Calculated properties

r2SCAN+rVV10//rev-vdW-DF2 run on AlH(CH₃)₂* → Al(CH₃)₂* + H* step on an Al₃Sc(111) slab with Al/Sc termination and 2.5 acac per nm² already adsorbed, 2.03 nm² cell, acac: acetylacetonate (remark: this method puts whole depositions too far uphill) finished: reaction energy relative to isolated adsorbed species, without coadsorbate interactions = -0.82 eV
HSE06 ΔSCF on r2SCAN geometries run on amorphous Ga-Zn mixed oxide with a molar Ga-to-Zn ratio of 1:5, Zn atom (with a share of the trapped electrons; neighbours O at 1.94, 2.10 and 2.13 Å; nearest metal Zn at 2.38 Å; 1.65 Å from the defect) at an O vacancy (charge 0; the missing O was bonded to 4 Zn; nearest metals Zn at 1.6 Å, Zn at 1.7 Å, Zn at 1.9 Å, Zn at 2.4 Å and Zn at 3.1 Å) (remark: not checked against measurements; a learned potential made the glass) finished: Zn 2p chemical shift in binding energy, referenced to the average of all Zn sites in the defect-free film = -0.41 eV
ωB97M-V/SMD//B3LYP-D4 run on second transition state in the aqueous cleavage of the Zr-O bond of Zr(OSiH3)2(OH)-OSiH3 (a cluster model of a silicate of Zr) by F⁻, 3 further explicit waters, etchant at 1 mol/L, a path on which the metal first binds the new group; at this point: 2 H transfers finished: Wiberg index of the scissile Zr–O bond to the leaving group = 0.36, charge of the central Zr in Knizia's intrinsic atomic orbital scheme = 1.71 e, q_IAO(leaving O) = -0.95 e
DFT (r2SCAN) run on amorphous In-Zn mixed oxide with a molar In-to-Zn ratio of 5:1, O atom (bonded to 4 In; 3.64 Å from the defect) at interstitial H (charge -1; as a hydroxyl; nearest metals In at 2.6 Å, In at 3.0 Å, In at 3.0 Å, In at 3.3 Å and In at 3.3 Å) (remark: such values missed their lab check; a learned potential made the glass; the structure isn't a minimum in HSE06; it may ionize in a larger cell; metals trap two of the electrons, and in HSE06 such forms are almost never as stable as charge +1; includes a lasting rearrangement of the glass) finished: oxygen-17 quadrupolar coupling C_Q = 1.15 MHz, electric-field-gradient (EFG) asymmetry η = 0.36